First-principles data

Within r2SCAN+U, RbMnCl3·2H2O (space group P-1) is found to have a conduction-band effective mass of 0.49 m0.